Simulation summary

r2SCAN gives Ir on InP(001) an interface energy per unit area of 0.40 J/m2.
r2SCAN gives ScRh3 on top of CdSe(0001) an interface energy per unit area of -0.09 J/m2.
r2SCAN+rVV10 gives Pnma Sb2S3(100) on an Amm2 BaTiO3(010) substrate a W_sep of 0.61 J/m2, a minimum atom–atom distance between film and substrate of 2.38 Å and an interface dipole potential of 0.48 eV.
r2SCAN with hybrid band edges gives amorphous Sm0.6Hf0.4O1.7 on 4H-SiC (remark: a learned potential made the glass; 4f levels left out) a valence band offset of the semiconductor with respect to the insulator of 2.27 eV.